DFT results

Within PW91, rhombohedral Li2HfWO6 (R3, no. 146) is found to have a directionally averaged hole effective mass (harmonic mean) of 2.323 mₑ.
Within DFT-PBEsol, monoclinic cuprous chromite (C2/m, no. 12) (remark: doubtful) is found to have a directionally averaged hole effective mass (harmonic mean) of 2.578 mₑ.
Within LAK, trigonal Al4TeSeS2 (P3m1, no. 156) is found to have a directionally averaged hole effective mass (harmonic mean) of 0.306 mₑ.
Within PBE+D3(BJ), a sheet of In8Te2Se5S (+3% uniaxial strain in its plane, at right angles to a shortest lattice vector, other dimensions held) is found to have a directionally averaged hole effective mass (harmonic mean) of 3.970 mₑ.
Within PBE+D4, orthorhombic GaAl5As6 (Pmm2, no. 25) (biaxially strained by +3% in the (001) plane) is found to have a directionally averaged hole effective mass (harmonic mean) of 0.168 mₑ.
LiMgF3 (Cmcm) was studied in DFT-PBE, where its directionally averaged hole effective mass (harmonic mean) equals 2.215 mₑ.
tetragonal thallium tetrafluoroaluminate (I4/mcm, no. 140) (biaxially strained by +0.75% in the (110) plane) was studied in PW91 (remark: doubtful), where its directionally averaged hole effective mass (harmonic mean) equals 1.311 mₑ.
When unstrained SiC (4H, P63mc) is measured, the hole mass is 1 m_e (density-of-states). 15R-silicon carbide (biaxially strained by -0.5% in the (0001) plane) was studied in BLYP+D3(BJ), where its directionally averaged hole effective mass (harmonic mean) equals 0.760 mₑ.
Within rev-vdW-DF2, monoclinic PbCdCl4 (P2/m, no. 10) is found to have a directionally averaged hole effective mass (harmonic mean) of 1.387 mₑ, an isotropic shear modulus μ (Hill approximation) of 8.99 GPa, a modulus of elasticity (Hill average) of 23.41 GPa and a polycrystalline Poisson's ratio ν (Hill average) of 0.301.
CdSnMgO3 (P4mm) was studied in DFT (r2SCAN), where its directionally averaged hole effective mass (harmonic mean) equals 0.670 mₑ.
Within DFT-PBEsol, orthorhombic GeSi2O6 (C222, no. 21) ((001)-plane biaxial strain: +3%, cell clamped out of plane) (remark: doubtful) is found to have a directionally averaged hole effective mass (harmonic mean) of 2.946 mₑ.
trigonal MgZn3O4 (P3m1, no. 156) (uniaxial strain ∥ [1-100]: +1.6%, transverse dimensions constant) was studied in DFT (LDA), where its directionally averaged hole effective mass (harmonic mean) equals 0.639 mₑ, its ΔE vs. the undeformed cell equals 1.796 meV/atom and its uniaxial normal stress (compression negative) equals 3.476 GPa.
rhombohedral ScInN2 (R-3m, no. 166) was studied in TPSS, where its directionally averaged hole effective mass (harmonic mean) equals 0.412 mₑ.
Within DFT-PBE, trigonal RbAgI2 (P-3m1, no. 164) is found to have a directionally averaged hole effective mass (harmonic mean) of 1.009 mₑ.
Within DFT (LDA), monoclinic BaLaBiI8 (C2, no. 5) is found to have a directionally averaged hole effective mass (harmonic mean) of 0.806 mₑ.
Al4Se3S (Cm) was studied in r²SCAN+D3(BJ), where its directionally averaged hole effective mass (harmonic mean) equals 0.553 mₑ.
monoclinic Ga2Al5As7 (C2, no. 5) (biaxially strained by -1.5% in the (100) plane) was studied in DFT-PBEsol, where its directionally averaged hole effective mass (harmonic mean) equals 0.196 mₑ, its ΔE vs. the undeformed cell equals 4.144 meV/atom and its half-trace of the in-plane stress tensor (compression negative) equals -1.903 GPa.
rhombohedral Cd3Sc2O6 (R3m, no. 160) was studied in DFT (LDA), where its directionally averaged hole effective mass (harmonic mean) equals 0.792 mₑ.
orthorhombic Pb2BiTaO6 (Amm2, no. 38) was studied in DFT (LDA), where its directionally averaged hole effective mass (harmonic mean) equals 0.584 mₑ.
Cd2ZnCl6 (C2/m) was studied in optB86b-vdW (remark: doubtful), where its directionally averaged hole effective mass (harmonic mean) equals 1.957 mₑ.
Within DFT (LDA), monoclinic Al7Ga2P3As6 (Cm, no. 8) is found to have a directionally averaged hole effective mass (harmonic mean) of 0.229 mₑ.
orthorhombic HfSi2O6 (C222, no. 21) (+2% uniaxial strain parallel to [010]) was studied in rSCAN (remark: doubtful), where its directionally averaged hole effective mass (harmonic mean) equals 2.041 mₑ.
monoclinic NiSnNb2O8 (C2/m, no. 12) (biaxially strained by +0.5% in the (001) plane) was studied in DFT-PBE (remark: doubtful), where its directionally averaged hole effective mass (harmonic mean) equals 7.180 mₑ.
Within mBJ, Mg2TiSiO6 (R3) (+1.6% biaxial strain in the (10-10) plane, other dimensions held) (remark: doubtful) is found to have a directionally averaged hole effective mass (harmonic mean) of 1.991 mₑ.
Within DFT-PBEsol, triclinic Si3GeP4SeO (P1, no. 1) (remark: doubtful) is found to have a directionally averaged hole effective mass (harmonic mean) of 0.269 mₑ.
Within PBE+D3(BJ), rhombohedral Al2SeS (R3m, no. 160) (pressurized to 4.5 GPa) is found to have a directionally averaged hole effective mass (harmonic mean) of 0.408 mₑ.
Within DFT (r2SCAN), monoclinic ZnNaAgSnSe4 (C2, no. 5) (pressurized to 2 GPa) is found to have a directionally averaged hole effective mass (harmonic mean) of 0.702 mₑ.
KLiNb2O6 (R3m) (+1.6% biaxial strain in the (0001) plane, other dimensions held) was studied in SCAN (remark: doubtful), where its directionally averaged hole effective mass (harmonic mean) equals 2.159 mₑ.
Within r²SCAN+SOC, scheelite-type silver pertechnetate (uniaxial strain ∥ [001]: +3%, transverse dimensions constant) is found to have a directionally averaged hole effective mass (harmonic mean) of 2.480 mₑ, a ΔE vs. the undeformed cell of 2.284 meV/atom and a uniaxial normal stress (compression negative) of 1.697 GPa.
Within DFT-PBEsol, HfTiO4 (I-4m2) (+1.2% biaxial strain in the (001) plane) is found to have a directionally averaged hole effective mass (harmonic mean) of 2.250 mₑ, a ΔE vs. the undeformed cell of 3.095 meV/atom and a half-trace of the in-plane stress tensor (compression negative) of 3.448 GPa.
Within PBE+D3(BJ), Cs3BrI2 (C2/m) is found to have a directionally averaged hole effective mass (harmonic mean) of 1.190 mₑ, an isotropic shear modulus μ (Hill approximation) of 7.79 GPa and a modulus of elasticity (Hill average) of 19.35 GPa.
Within DFT (r2SCAN), tetragonal Hf2N2O (I4/mmm, no. 139) (remark: doubtful) is found to have a directionally averaged hole effective mass (harmonic mean) of 0.601 mₑ.